First-principles data

ωB97M-V//r²SCAN+rVV10 run on amorphous HfO2 with 6.7 OH per nm², reaction SiCl4 → SiCl3* + Cl*, 1.19 nm² cell (remark: not checked against measurements; one patch of a glass that a learned potential made) finished: energy of the adsorbed products relative to the separated reactants = -1.24 eV